Calculated properties

Task: estimate the r2SCAN+rVV10 result for CaMgTe2 [P-3m1, trigonal].
Answer: net magnetization 0.00 μ_B/atom

Task: estimate the hybrid DFT (HSE06) result for Ti2GeO6 [I41/amd, tetragonal].
Answer: net magnetization 0.00 μ_B/atom

Q: What does DFT (r2SCAN) give for K2Ta5N8 [P2/m]?
A: The net magnetization is 0.00 μ_B/atom.

Task: estimate the DFT (r2SCAN) result for Mg3HgBe4F16 [P-4, tetragonal].
Answer: net magnetization 0.00 μ_B/atom

Q: What does DFT (r2SCAN) give for Ti4Ni5Sb5 [I-4, tetragonal]?
A: The net magnetization is 0.00 μ_B/atom.

Q: What does DFT (r2SCAN) give for Be3B2O3N2 [R3m]?
A: The net magnetization is 0.00 μ_B/atom.

Task: estimate the DFT (r2SCAN) result for CsCuThSeS2 [Cmcm, orthorhombic].
Answer: net magnetization 0.00 μ_B/atom

Q: What does r2SCAN+rVV10 give for MnIn18Ga17As35Se [Pm, monoclinic]?
A: The net magnetization is 0.00 μ_B/atom.

Task: estimate the DFT (r2SCAN) result for MnNi2Zn [Fm-3m].
Answer: net magnetization 1.25 μ_B/atom

Q: What does r2SCAN+rVV10 give for HgSn13Se26 [P-1, triclinic]?
A: The net magnetization is 0.00 μ_B/atom.

Q: What does r2SCAN+rVV10 give for Sr2BeSb2 [Ibam, orthorhombic]?
A: The net magnetization is 0.00 μ_B/atom.

Task: estimate the HSEsol result for Mg15AlTe8Se8 [Cm, monoclinic].
Answer: net magnetization 0.00 μ_B/atom

Q: What does r2SCAN+rVV10 give for RbGaGe [P4/nmm, tetragonal]?
A: The net magnetization is 0.00 μ_B/atom.

Q: What does r2SCAN+rVV10 give for Ca5Te3 [I4/mmm] (remark: the magnetic order is undecided)?
A: The net magnetization is 0.01 μ_B/atom.

Task: estimate the DFT (r2SCAN) result for CaMnO2 [R-3m, rhombohedral].
Answer: net magnetization 0.00 μ_B/atom

Task: estimate the DFT (r2SCAN) result for Sr7La5Os4O24 [P1, triclinic].
Answer: net magnetization 0.00 μ_B/atom

Q: What does DFT (r2SCAN) give for ScB3O6 [P63/m, hexagonal]?
A: The net magnetization is 0.00 μ_B/atom.

Task: estimate the r2SCAN+U result for HgAl7Cr7TaSb8O48 [C2, monoclinic] (remark: the magnetic order is undecided).
Answer: net magnetization 0.19 μ_B/atom

Task: estimate the DFT (r2SCAN) result for Pd3Cu3Zn2Al4 [P-3m1, trigonal].
Answer: net magnetization 0.00 μ_B/atom

Task: estimate the DFT (LDA) result for PdIn [Pm-3m].
Answer: net magnetization 0.00 μ_B/atom

Task: estimate the DFT (r2SCAN) result for Tl4Al6SiO13 [I-4c2, tetragonal].
Answer: net magnetization 0.00 μ_B/atom

Task: estimate the DFT (r2SCAN) result for TaMo5Te8 [P31].
Answer: net magnetization 0.00 μ_B/atom

Task: estimate the r2SCAN+rVV10 result for VF5 [I4, tetragonal].
Answer: net magnetization 0.00 μ_B/atom

Task: estimate the DFT (r2SCAN) result for CsBeSiH5 [C2/m, monoclinic].
Answer: net magnetization 0.00 μ_B/atom

Task: estimate the DFT (r2SCAN) result for Na3IrHg2Sn3 [P-62m].
Answer: net magnetization 0.00 μ_B/atom

Task: estimate the hybrid DFT (HSE06) result for PbMn15S16 [R-3m, rhombohedral].
Answer: net magnetization 0.16 μ_B/atom

Q: What does DFT (PBEsol) give for TiGeSi [Cmcm]?
A: The net magnetization is 0.00 μ_B/atom.

Q: What does DFT (r2SCAN) give for LiReO3 [R3c]?
A: The net magnetization is 0.00 μ_B/atom.

Task: estimate the r2SCAN+U+rVV10 result for Fe17O18 [P-1, triclinic].
Answer: net magnetization 0.00 μ_B/atom

Task: estimate the BEEF-vdW result for K3Pd8Hg [R3m, rhombohedral].
Answer: net magnetization 0.00 μ_B/atom

Task: estimate the r2SCAN+rVV10 result for Ga2Al2GeSb2Te [P222, orthorhombic].
Answer: net magnetization 0.00 μ_B/atom

Q: What does r2SCAN+rVV10 give for chalcopyrite CuAlSe2 [I-42d]?
A: The net magnetization is 0.00 μ_B/atom.